First-principles data

A C–C defect pair (C_Si–Cᵢ) in 4H-SiC (P6₃mc) (4H polytype, charge -1, spin 1/2, on the quasi-cubic site of Si, about Cs symmetry, nucleus: Si with 4 C at 1.83 to 1.89 Å, 2.67 Å from the atom with the most spin, mean of 2 alike) was studied in HSE (remark: the isotropic part lacks core polarization), where its isotropic hyperfine interaction with the ²⁹Si nucleus equals -59.3 MHz and its axial spin-dipolar term b of the ²⁹Si A-tensor (A∥ = a_iso + 2b) equals -4.07 MHz.
Within PBEsol on HSE06 geometries, a Zn–Cr defect pair (Zn_Si–Crᵢ) in Si-I (charge +1, spin 3/2, about C3v symmetry, nucleus: Si with 4 Si at 2.35 to 2.37 Å, 6.03 Å from the atom with the most spin, mean of 6 alike) (remark: may be spin-contaminated; the isotropic part lacks core polarization) is found to have an isotropic hyperfine interaction with the ²⁹Si nucleus of 1.04 MHz and an axial spin-dipolar term b of the ²⁹Si A-tensor (A∥ = a_iso + 2b) of 0.53 MHz.